Computed values

Q: What does HSE06 give for a silicon dopant on an arsenic site (Si_As) in As2Se3 (space group C2/m) (Wyckoff letter i, multiplicity 4, bonded to 6 Se, mean bond length 2.68 Å)?
A: The nearest-neighbor Si-Se distance (charge state +1) is 2.40 Å, the off-center displacement of Si (charge state +1) is 0.08 Å, the nearest-neighbor Si-Se distance (charge state 0) is 2.43 Å and the off-center displacement of Si (charge state 0) is 0.09 Å.